## the reaction CHOH* → HCO* + H* on Si/Ti-terminated Ti5Si3(0001)
optB88-vdW//rev-vdW-DF2 results
remark: the same calculation in rev-vdW-DF2 missed its lab check; the program warned about an electronic state
activation energy from the adsorbed reactant: 0.63 eV

## reaction Co(Me-amd)2* → Co(CH3NC(CH3)NCH2)(Me-amd)* + H* on Co/Si-terminated CoSi2(110), Me-amd: N,N'-dimethylacetamidinate
harmonic transition-state theory on optB88-vdW//rev-vdW-DF2 results
remark: the same calculation in rev-vdW-DF2 missed its lab check on barriers
log10 of the forward rate constant in s⁻¹ at 200 °C: 1.9
log10 of the forward rate constant in s⁻¹ at 300 °C: 3.9
log10 of the forward rate constant in s⁻¹ at 400 °C: 5.3
log10(k_rev/s⁻¹) at 300 °C, per site at unit coverages: 0.2
log₁₀ of the surface reaction probability per collision from the gas phase at 300 °C: 0.0

## InGaZnO4 in the amorphous state, O atom (bonded to 1 In, 1 Ga and 2 Zn; 3.98 Å from the defect) at an O vacancy with one H 2.3 Å away (charge -1; as H on metal; the missing O was bonded to 3 In and 1 Ga; the metals nearest to the vacant site are In at 1.9 Å, In at 1.9 Å, Ga at 2.1 Å, In at 2.6 Å and Ga at 3.6 Å)
DFT (r2SCAN) results
remark: such values missed their lab check; a learned potential made the glass; it may ionize in a larger cell; metals trap two of the electrons, and in HSE06 such forms are almost never as stable as charge +1
C_Q (e²qQ/h) of ¹⁷O: 2.22 MHz
quadrupolar asymmetry: 0.60

## alpha-quartz SiO2, sodium in an interstitial position complexed with silicon-site aluminum, defect charge -1, electron spin 1/2, point symmetry ~C1
DD-PBE0 on HSE06 geometries results
remark: this charge is never the stable one
total spin population on the Al atoms: 0.00 electrons
total spin population on the Na atoms: 0.00 electrons
total spin population on the O atoms: 0.41 electrons
total spin population on the Si atoms: 0.58 electrons

## AlH3(N(CH3)3) adsorbed on Al/Co-terminated CoAl(110) precovered with 14.3 Al per nm², lateral cell area: 0.91 nm²
r2SCAN+rVV10//rev-vdW-DF2 results
remark: the same calculation in rev-vdW-DF2 missed its lab check on clean surfaces; the slab's lower magnetic state isn't used
adsorption energy ΔE_ads (exothermic negative): -1.87 eV

## Si(100)-(2×1):F with one F on each dimer atom, etch step (*Si)2SiF2 + Br(g) → (*Si)SiBrF2 + *Si• (Br• breaking the Si-Si back bond; once the site has reacted with 1 F2), A = 1.18 nm² per surface cell
r2SCAN+rVV10 results
remark: the path was followed in a higher electronic state; without the halogen atom's spin-orbit coupling
zero-point contribution to the reaction energy, referenced to the separated reactants and taken to the product: 0.02 eV

## HfO2 (hafnium oxide) [No. 29], hafnium-site tantalum complexed with hafnium-site aluminum, charge +1, spin 1/2, about C1 symmetry, nucleus: Hf with 7 O at 2.01 to 2.33 Å, 2.33 Å from the atom with the most spin
PBEsol on HSE06 geometries results
remark: the electron may be partly the host's own; the isotropic part lacks core polarization
¹⁷⁷Hf isotropic hyperfine parameter a_iso: -6.49 MHz
¹⁷⁷Hf dipolar HFC A_dip (A∥ = A_iso + 2A_dip): -0.24 MHz

## unpassivated InAs(110) surface, etch step CF3I(g) → CF3 (on 1 In) + I (on 1 As) (CF3I breaking its C-I bond), A = 1.57 nm² per surface cell
RPBE//r2SCAN+rVV10 results
remark: not checked against measurements
E(TS) − E(adsorbed state): 0.98 eV
apparent activation barrier relative to the separated reactants: 1.00 eV
reverse activation energy: 0.89 eV

## C2H5(ads) on Ru(0001) at a preadsorbed p-cymene coverage of 0.6 nm⁻², 1.59 nm² cell, cymene: p-cymene
rev-vdW-DF2 results
remark: this method missed its lab check on clean surfaces; the clean surface's cell may differ in width
adsorption energy difference from the bare surface (positive if weaker): 0.08 eV

## AlN(0001) slab at 75 % F coverage, counted per top-layer Al, etch step *AlF + HF(g) → *AlF-F + H (on 1 N) (HF splitting its H-F bond), at a site with one Al that starts bonded to F at 1.67, N at 1.91, N at 1.93 and N at 1.93 Å, 1.00 nm² cell
rev-vdW-DF2//r2SCAN+rVV10 results
remark: not checked against measurements; other bonds change too; the polar slab has an unscreened field
lowest-energy-product ΔE for the same dissociation, from separated reactants, bonding may differ from the equation: -1.22 eV

## amorphous In-Zn oxide (In:Zn = 5:1), In atom (bonded to 5 O at 2.14 to 2.29 Å), defect-free, quenched sample 4
LAK on r2SCAN geometries results
remark: such values missed their lab check, which had only other elements; a learned potential made the glass
C_Q (e²qQ/h) of ¹¹⁵In: 135 MHz

## wurtzite GaN [No. 186], gallium-site ruthenium, charge +2, spin 1/2, about Cs symmetry, nucleus: N with 1 Ru at 1.93 Å and 3 Ga at 2.02 to 2.03 Å, 1.93 Å from the atom with the most spin
PBEsol on HSE06 geometries results
a_iso(¹⁴N): 0.68 MHz
¹⁴N anisotropic hyperfine constant b (A∥ = a + 2b): 3.62 MHz
¹⁴N nuclear quadrupole coupling constant: 1.31 MHz
Voronoi spin population of the atom: 0.068 electrons

## aqueous cleavage of the Si-N bond of the silicon oxynitride cluster model Si(OSiH3)(NH2)2-NHSiH3 by HF with H3PO4, associative reaction path, 1 M etchant as a preformed complex, 3 added explicit waters
ωB97M-V/SMD//B3LYP-D4 results
remark: this method missed its lab check; the change with temperature is unreliable; probably overstates the barrier, as another protonated group would leave first; another of the molecules may react from a side branch more easily; ωB97M-V's Si-N barriers are far below those from measured etch rates
maximum Gibbs energy rise from the reactants or any on- or off-path minimum to a later transition state at 80 °C: 80.4 kJ/mol
lg(k/s⁻¹) per bond from Eyring theory at 80 °C and c(preassociated etchant) = 1 mol/L: 1.0
maximum Gibbs energy rise from the reactants or any on- or off-path minimum to a later transition state at 160 °C: 79.6 kJ/mol
lg(k/s⁻¹) per bond from Eyring theory at 160 °C and c(preassociated etchant) = 1 mol/L: 3.4

## bixbyite In2O3 [Ia-3], Ga on In's site next to Si on In's site, charge +1, C1 symmetry, local vibrational mode: the highest of 4 found about its light atoms, mainly a stretch of O-Si
RPBE at r2SCAN's lattice results
remark: its lab check passed, but had no case like this
ν_harm: 786 cm-1

## reactant complex of the gas-phase protolysis MoHCp2F + HF → MoCp2F2 + H2, multiplicity = 1
ωB97X-D3(BJ) results
hydrogen–hydrogen distance for the bond formed by the reaction: 3.75 Å
bond order (Mayer) of the H-H bond created by the reaction: 0.00

## pristine (111) facet of Rh, ordered monolayer of the alkyne C14H26 (R-C≡CH → RCC* + ½ H2, R = dodecyl), packing density 5.36 molecules/nm², 1 per supercell
rev-vdW-DF2 results
tail gauche bond count: 0 per cell
average number of bonds to the surface: 5 per molecule
average length of the bonds between the molecule's carbon and surface rhodium: 2.07 Å

## rutile TiO2 [No. 136], titanium-site technetium, charge -1, spin 1, about D2h symmetry, nucleus: Tc with 6 O at 2.00 to 2.05 Å, part of the defect and with the most spin
hybrid DFT (HSE06) results
Voronoi spin population of the atom: 1.680 electrons
l = 0 projected spin population in the atom's PAW sphere: 0.006 electrons
p-orbital spin population in the atom's PAW sphere: 0.005 electrons
integrated d spin density inside the atomic PAW sphere: 1.596 electrons
atomic f spin population ρf (PAW sphere): 0.001 electrons

## OH-terminated α-Al2O3(0001) with 15.3 bridging OH nm⁻², band of the symmetric Si-O stretch of O bonded to C and Si (mixed with the skeletal bend at Si bonded to C and three O; the higher in wavenumber of 2 such; one mode per cell) at the reacting site after the step O-H* + SiPh(OMe)3 → O-SiPh(OMe)2* + MeOH, A_cell = 1.4 nm²
rev-vdW-DF2 results
remark: not checked against measurements; the product may have lower forms
infrared band strength per cell for out-of-plane polarisation: 4.6 km/mol

## reaction MoCp2Cl2* + H* → MoCpCl2* + CpH* on Mo(110)
RPBE//rev-vdW-DF2 results
remark: this method puts whole depositions too far uphill
energy of reaction with all species adsorbed separately: -2.10 eV

## polar orthorhombic (Pca21) Hf0.5Zr0.5O2 with Mg on 6.25% of the cation sites and compensating vacancies on 3.12% of the O sites, coherent with the (001) plane of the polar phase at -2% biaxial strain, in its own most stable orientation, one SQS supercell (Hf15Zr15Mg2O62)
r2SCAN+rVV10 results
mean qB(Mg): 1.76 e
mean qB(Hf): 2.72 e
mean qB(Zr): 2.68 e
mean qB(O): -1.36 e

## substrate-free HfO2 film with a thickness of 6 cation layers, cut parallel to the (100) plane of the polar Pca21 crystal, polar axis along c, 1×2 cell, no passivation, 1 Hf replaced by Ta and 1 O replaced by N per 51 Å² cell, dopants in the second cation layer from the surface
r2SCAN+rVV10 results
remark: not checked against measurements; the doped film is only metastable
mean Δ bond vector, doped vs undoped, in cation layer 1 from the dopant-side face: 0.08 Å
mean Δ bond vector, doped vs undoped, in cation layer 2 from the dopant-side face: 0.13 Å
mean Δ bond vector, doped vs undoped, in cation layer 3 from the dopant-side face: 0.05 Å
mean Δ bond vector, doped vs undoped, in cation layer 4 from the dopant-side face: 0.01 Å
mean Δ bond vector, doped vs undoped, in cation layer 5 from the dopant-side face: 0.01 Å
mean Δ bond vector, doped vs undoped, in cation layer 6 from the dopant-side face: 0.00 Å

## amorphous Nb2O5 with one added Rh atom, +1 charge state, Fermi level at the middle of the gap, averaged over supercells using the most stable site in each
HSE06 on r2SCAN geometries results
remark: not checked against measurements; a learned potential made the glass; the glass settled further in some cells
solution energy referenced to the isolated Rh atom: -4.17 eV

## Si0.5Ge0.5(100)-2×1 with 1 ML of Cl (one on every dimer atom), C atom (in C2H4; bonded to 2 H and C, and to Ge of the surface) of reacted C2H4 (inserted into a surface Ge-Si bond), adsorbate coverage of 0.82 per nm²
r2SCAN on r2SCAN+rVV10 geometries results
remark: one random arrangement of the alloy; other products may be lower
C Bader charge (ground state): -0.31 e
q_Bader(C) with the core hole (hole charge included): -1.19 e
adsorbate's uptake of Bader electrons in response to core ionisation (overstates the charge transfer): 0.59

## Ga vacancy near the interface of Al2O3 on In0.5Ga0.5As(001) with As surface termination, interface 1 (Al2O3 on the upper As-terminated (001) face of In0.5Ga0.5As), 2.4 Å into In0.5Ga0.5As, bonded to 4 As
TASK results
remark: one site in one model; the defect moves or rebonds away from this site; includes a wider rearrangement of the stack; not converged with the cell's size; a lower state of another sort isn't counted; the same calculation in HSE06 missed its lab check
U_eff (q = 0): -1.56 eV

## Ga substituting for one Si atom in the top layer of Si/Ti-terminated TiSi(210), a > c > b
rev-vdW-DF2 results
height of Ga relative to the top atomic plane of the clean surface: 0.12 Å
off-site displacement of Ga: 0.13 Å
distance from the gallium atom to its nearest silicon neighbor: 2.44 Å
distance from the gallium atom to its nearest titanium neighbor: 2.59 Å
Bader effective charge of Ga: -0.83 e
maximum displacement of the host atoms: 0.06 Å

## bare Ge(100), with buckled dimers (p(2×2)), band of the Ge-O stretch of O bonded to Ge and Mo (one mode per cell) at the reacting site before the step MoO2Cl* → MoO2* + Cl* (earlier: MoO2Cl2 dissociates at its bond to Cl), 1.3 nm² cell
DFT (PBEsol) results
remark: not checked against measurements
infrared band strength per cell for out-of-plane polarisation: 4.9 km/mol

## C [No. 227], Li interstitial at the 30° Shockley partial dislocation, Burgers vector 1/6⟨112⟩, line along ⟨110⟩, glide plane (111), core structure: glide set, with its core atoms paired along the line, one defect per 10.1 Å of line
DFT (r2SCAN) results
remark: not checked against measurements
charge transition level ε(+1/0) at the dislocation core, relative to the bulk VBM: 2.89 eV
charge transition level ε(0/-1) at the dislocation core, relative to the bulk VBM: 3.22 eV

## gas-phase ligand exchange Ir(acac)3 + BH3 → IrH(acac)2 + BH2OC(CH3)(CHC(CH3)(O)), acac: acetylacetonate
ωB97X-D3(BJ) results
entropy change at 298 K and 1 bar from the separated reactants to the singlet activated complex of step 1 of 2: -148.7 J/(mol K)
zero-point vibrational energy (ZPVE) of the transition state relative to the separated reactants for singlet step 1 of 2: 12.6 kJ/mol

## splitting of chemisorbed CH2CHCHCH2 into adsorbed CH2CHCHCH and a hydrogen adatom on Al-terminated Ni2Al3(10-11)
optB88-vdW//rev-vdW-DF2 results
remark: the same calculation in rev-vdW-DF2 missed its lab check
activation energy from the adsorbed reactant: 1.82 eV
transition-state energy relative to the gas-phase reactant: -0.79 eV

## As2Se3 [C2/m], Ir on As's site, on the 4i site with 6 Se neighbours at a mean 2.68 Å
r2SCAN+rVV10 results
remark: this charge state isn't settled
d_min(Ir–Se), q = -2: 2.47 Å
off-centre displacement of the Ir atom at charge -2: 0.24 Å

## third transition state for Si–N bond cleavage by aqueous H2F3⁻ in the silicon nitride cluster model Si(NHSiH3)(NH2)2-NHSiH3, 3 further explicit waters, etchant at 1 mol/L, associative path; at this point: Si-F forms
B3LYP-D4/C-PCM results
Si(central)–N(leaving) bond length: 1.758 Å
imaginary frequency (absolute value): 106 cm-1
length of the partially formed Si-F bond: 2.604 Å
∠(incoming group···central atom–leaving group): 163 °

## pristine (110) facet of Ta, ordered monolayer of the phosphonic acid C11H23O3P (R-PO(OH)2 → RPO3H* + ½ H2, R = undec-10-enyl), packing density 3.72 molecules/nm², 2 per supercell
rev-vdW-DF2 results
remark: not checked against measurements
reaction energy per molecule relative to the uncoated surface and gas-phase molecules (negative = favorable): -3.92 eV
reaction energy per unit area relative to the uncoated surface and gas-phase molecules (negative = favorable): -14.6 eV/nm²
φ (uncoated substrate): 5.02 eV